[a switching path (energies and Berry phases in r2SCAN+U+rVV10)] brownmillerite-type Sr₂Fe₂O₅ (Ima2, orthorhombic): intrinsic coercive field = 49.6 MV/cm
[a switching path (energies and Berry phases in r2SCAN+rVV10)] orthorhombic Gd₃AlO₆ (Cmc2₁, orthorhombic): intrinsic coercive field = 71.9 MV/cm
[a switching path (energies and Berry phases in r2SCAN+rVV10)] Ba3Lu4O9 (R3): intrinsic coercive field = 13.8 MV/cm
[a switching path (energies and Berry phases in r2SCAN)] rhombohedral BiScO₃ (bismuth scandium oxide) (R3c, rhombohedral): intrinsic coercive field = 13.8 MV/cm